Computed values

r²SCAN predicts that hexagonal CaCuSb in #187 has a Cu 3d orbital occupancy per atom of 9.8, an occupied Cu 3d band center relative to the Fermi level of -3.40 eV, a Sb 5s orbital occupancy per atom of 1.7, an occupied Sb 5s band center relative to the Fermi level of -10.09 eV, a Sb 5p orbital occupancy per atom of 4.7 and an occupied Sb 5p band center relative to the Fermi level of -3.09 eV.
r²SCAN predicts that NbGaAl in Cmcm has an Al 3p orbital occupancy per atom of 2.1 and an occupied Al 3p band center relative to the Fermi level of -3.41 eV.
r2SCAN+rVV10 gives rhombohedral Si3H in #166 a Si 3p orbital occupancy per atom of 2.8, a band center ε_3p − E_VBM of occupied Si states of -3.66 eV, a H 1s orbital occupancy per atom of 1.1 and a band center ε_1s − E_VBM of occupied H states of -5.17 eV.
r2SCAN+U predicts that BaPuO3 in Pm-3m has a Ba 5p orbital occupancy per atom of 5.9, a band center ε_5p − E_VBM of occupied Ba states of -12.81 eV, a Pu 6d orbital occupancy per atom of 1.5, a band center ε_6d − E_VBM of occupied Pu states of -3.77 eV, a Pu 5f orbital occupancy per atom of 4.8 and a band center ε_5f − E_VBM of occupied Pu states of -1.19 eV.
r2SCAN+rVV10 predicts that monoclinic potassium hexabromotellurate has a K 3p orbital occupancy per atom of 6.0, a band center ε_3p − E_VBM of occupied K states of -12.38 eV, a Te 5s orbital occupancy per atom of 2.0, a band center ε_5s − E_VBM of occupied Te states of -10.83 eV, a Te 5p orbital occupancy per atom of 2.9 and a Br 4p orbital occupancy per atom of 5.4.
r2SCAN+U gives cubic Ba2CrPuO6 in #225 a Pu 5f orbital occupancy per atom of 4.7, a band center ε_5f − E_VBM of occupied Pu states of -2.21 eV, an O 2p orbital occupancy per atom of 4.9 and a band center ε_2p − E_VBM of occupied O states of -2.69 eV.
r²SCAN predicts that LuNpPO in Pmc21 has a Np 5f orbital occupancy per atom of 4.1, an occupied Np 5f band center relative to the Fermi level of -1.00 eV, a P 3p orbital occupancy per atom of 3.8, an occupied P 3p band center relative to the Fermi level of -2.91 eV, an O 2p orbital occupancy per atom of 4.8 and an occupied O 2p band center relative to the Fermi level of -6.16 eV.
r2SCAN+rVV10 gives CaLa2Bi9 in P4/mmm a La 5d orbital occupancy per atom of 2.1, a La 4f orbital occupancy per atom of 0.2, an occupied La 4f band center relative to the Fermi level of -1.13 eV, a Bi 6s orbital occupancy per atom of 1.8, an occupied Bi 6s band center relative to the Fermi level of -10.94 eV and a Bi 6p orbital occupancy per atom of 3.3.
r2SCAN+U predicts that trigonal BaMnIrO6 in #149 has a Ba 5p orbital occupancy per atom of 5.9, a band center ε_5p − E_VBM of occupied Ba states of -11.01 eV, a Mn 3d orbital occupancy per atom of 4.8, a band center ε_3d − E_VBM of occupied Mn states of -4.32 eV, an Ir 5d orbital occupancy per atom of 6.1 and a band center ε_5d − E_VBM of occupied Ir states of -5.02 eV.
r2SCAN+rVV10 predicts that triclinic C16H12BrNO3 in #2 has a C 2p orbital occupancy per atom of 2.7, a band center ε_2p − E_VBM of occupied C states of -5.04 eV, a H 1s orbital occupancy per atom of 0.6, a band center ε_1s − E_VBM of occupied H states of -6.03 eV, an O 2p orbital occupancy per atom of 4.6 and a band center ε_2p − E_VBM of occupied O states of -3.93 eV.
r²SCAN gives orthorhombic Y3Ni2Ga9 in #71 a Ga 4p orbital occupancy per atom of 2.2 and an occupied Ga 4p band center relative to the Fermi level of -3.58 eV.
r²SCAN gives hexagonal YbHg2 in #191 an Yb 5d orbital occupancy per atom of 2.3, an occupied Yb 5d band center relative to the Fermi level of -3.08 eV, an Yb 4f orbital occupancy per atom of 13.8, an occupied Yb 4f band center relative to the Fermi level of -0.33 eV, a Hg 5d orbital occupancy per atom of 9.9 and an occupied Hg 5d band center relative to the Fermi level of -7.74 eV.
r²SCAN gives RbKPt2O4 in Amm2 an O 2p orbital occupancy per atom of 4.9 and a band center ε_2p − E_VBM of occupied O states of -3.81 eV.
r²SCAN gives cubic MoFeSn in #216 a Sn 5p orbital occupancy per atom of 2.9 and a band center ε_5p − E_VBM of occupied Sn states of -3.04 eV.
r2SCAN+rVV10 gives orthorhombic K4CdBi2 in #20 a K 3p orbital occupancy per atom of 6.0, a band center ε_3p − E_VBM of occupied K states of -14.80 eV, a Cd 4d orbital occupancy per atom of 10, a band center ε_4d − E_VBM of occupied Cd states of -8.68 eV, a Bi 6s orbital occupancy per atom of 1.8 and a band center ε_6s − E_VBM of occupied Bi states of -9.68 eV.
r²SCAN gives orthorhombic Pt8GaAl2 in #71 an Al 3p orbital occupancy per atom of 2.2 and an occupied Al 3p band center relative to the Fermi level of -4.58 eV.